First-principles data

| compound | space group | case | method | site-averaged isomer shift δIS (CaSnO3 or SnO2 reference) [mm/s] |
|---|---|---|---|---|
| Y2Ni3Sn5 | Cmc2_1, #36 | 119Sn Mössbauer parameters | r2SCAN | 1.89 |
| Sn3(PO4)2 | P21/c | 119Sn Mössbauer spectrum | r2SCAN | 3.25 |
| CaCuSn4 | Cmcm, #63 | 119Sn Mössbauer parameters | r2SCAN | 2.39 |
| Sr2Pt4Sn3As | P-4m2, #115 | 119Sn Mössbauer parameters | r2SCAN | 1.74 |
| Ba5Ga2Sn5 | C2/m, #12 | 119Sn Mössbauer parameters | r2SCAN | 2.16 |
| MgRh2Sn4 | R-3m, #166 | 119Sn Mössbauer parameters | r2SCAN | 1.84 |
| La6CrSn2S14 | P1, #1 | 119Sn Mössbauer parameters | r2SCAN | 1.32 |
| La2CuSn3 | Fmmm | 119Sn Mössbauer spectrum | r2SCAN | 1.80 |